DFT results

DFT-HSE06 gives substitutional zinc neighboring carbon at an interstitial site in Si-I (charge -1, spin 1/2, about C2v symmetry, nucleus: Si with 4 Si at 2.36 to 2.37 Å, 4.99 Å from the atom with the most spin, mean of 4 alike) (remark: a lower, rearranged state exists; the isotropic part lacks core polarization) a principal ²⁹Si hyperfine value (smallest in size) of -7.85 MHz, a principal ²⁹Si hyperfine value (middle in size) of -8.02 MHz and a principal ²⁹Si hyperfine value (largest in size) of -8.57 MHz. DFT-HSE06 predicts that As on Si's site next to interstitial O in α-quartz SiO2 in P3221 (charge 0, spin 1/2, about C1 symmetry, nucleus: Si with 4 O at 1.61 to 1.62 Å, 2.98 Å from the atom with the most spin) (remark: the isotropic part lacks core polarization) has a principal ²⁹Si hyperfine value (smallest in size) of 5.34 MHz, a principal ²⁹Si hyperfine value (middle in size) of 6.60 MHz and a principal ²⁹Si hyperfine value (largest in size) of 7.14 MHz.